We ran r²SCAN on InCrSe₂ (R3m) and found that its μ_0M is 0.39 T and its spin polarization ratio at the Fermi level is 78 %.
We ran r²SCAN on NpB12 (Fm-3m) and found that its μ_0M is 0.41 T and its spin polarization ratio at the Fermi level is 56 %.